Formula  Space group  Method  Longitudinal modulus M passed to AMSET [GPa]
RbYTe2  P63/mmc, hexagonal  strained cells' stresses (r2SCAN+rVV10)  57